## calcium iron carbide CaFeC (P4/nmm)
WC results
mean atomic volume: 15.7 Å3/atom

## Sr-Er-Ir compound SrErIr$_{4}$ (F$\bar{4}$3m)
HSE06 results
remark: doubtful: the cells may be in different spin or electronic states, so their differences needn't come from the stated change
DOS near E$_{F}$ (about ±0.2 eV): 0.596 states/eV per atom

## ordered CdS$_{0.75}$Te$_{0.25}$ (Cmmm)
OFR2 results
mean atomic volume: 21.7 Å3/atom

## InAl$_{2}$BN$_{4}$ (P$\bar{4}$2m), +1% (001) biaxial strain
optB88-vdW results
mean atomic volume: 10.5 Å3/atom

## chromium boride CrB$_{3}$ (R$\bar{3}$m), lattice fixed to that of ReB$_{3}$
PBEsol results
remark: without LO-TO splitting
highest phonon wavenumber at q = 0 (without LO–TO splitting): 933 cm⁻¹

## LiZrNO (Pmmn)
HSE06 results
computed band gap: 2.87 eV

## Ni$_{4}$SnSiO$_{8}$ (F$\bar{4}$3m)
AM05+SOC results
largest atomic spin magnetic moment: 1.527 μB
maximum absolute m$_{orb}$ over all atomic sites: 0.162 μB

## InGa2AlAs4 (Pmm2), +2.4% biaxial strain in the (100) plane, other dimensions held
r²SCAN+D3(BJ)-ATM results
strain-induced change in total energy: 14.22 meV/atom
average in-plane normal stress (+ tensile, − compressive): 3.772 GPa